Calculated properties

Calculations on CuSbS3 [C2/m] with r2SCAN yield an electron band mass of 0.18 m_0.
With LDA, we obtain for Cs2SbTl [#11] (remark: doubtful: the gap is so narrow that the bands may be inverted) an electron band mass of 0.54 m_0.
With PBEsol, we obtain for ordered AlAs0.25Sb0.75 [#156] (remark: doubtful: the gap is so narrow that the bands may be inverted) an electron band mass of 0.11 m_0.
Calculations on In2AlGaSe4 [P1] with WC yield an electron band mass of 0.17 m_0.
Calculations on ordered K0.75Na0.25HS [#1] with PBEsol yield an electron band mass of 0.48 m_0.
With HSE06, we obtain for CaZrAs2O8 [C2/m] an electron band mass of 0.85 m_0.
With r2SCAN, we obtain for ordered CuInSe0.25S1.75 [#44] (remark: doubtful: the gap is so narrow that the bands may be inverted) an electron band mass of 0.07 m_0.
Calculations on Bi3O6Sc [#14] with PBEsol yield an electron band mass of 0.53 m_0.
With r2SCAN, we obtain for Li9SbAs2 [Immm] (remark: doubtful) an electron band mass of 0.38 m_0.
Calculations on ordered BeSiAs1.5P0.5 [#5] with LDA yield an electron band mass of 0.35 m_0.
With r2SCAN+D3(BJ), we obtain for a nanosheet of ScSe3Si [#148] (1L nanosheet) an electron band mass of 0.61 m_0.
Calculations on AsS4Sc [#82] with WC yield an electron band mass of 0.94 m_0.
With MS0, we obtain for YScIn2N4 [P4mm] an electron band mass of 0.34 m_0.
With r2SCAN, we obtain for BaSrBi4S12 [C2/m] an electron band mass of 0.62 m_0.
With N12-SX, we obtain for HfS6SnTi [#146] an electron band mass of 0.78 m_0.
With PBEsol+D3(BJ), we obtain for a sheet of Li2TeCl6 [P-31m] (2 layers) an electron band mass of 1.22 m_0.
Calculations on MgZrTiO5 [C2/m] with rMS-RPBEl (remark: doubtful) yield an electron band mass of 3.48 m_0.
Calculations on AgGaP2S6 [#5] with r2SCAN+D3(BJ) yield an electron band mass of 0.39 m_0.
With LAK, we obtain for AtK2LaO6 [#225] an electron band mass of 0.44 m_0.
With r2SCAN+rVV10, we obtain for Cs2PbSn2Te4 [C2/m] an electron band mass of 0.29 m_0.
With HISS, we obtain for InS3Sc [#36] an electron band mass of 0.93 m_0.
With LDA, we obtain for Mo2Se4Te2W [#8] (remark: doubtful) an electron band mass of 0.61 m_0.
With r2SCAN, we obtain for Mg5S5SeSr [#1] an electron band mass of 0.45 m_0.
Calculations on ordered Ba1.5Sr1.5TaN3 [#6] with LAK (remark: doubtful) yield an electron band mass of 0.81 m_0.